First-principles data

[HSE06] Zr2N2Te (I4/mmm, No. 139): magnetic moment per atom = 0.00 Bohr magnetons per atom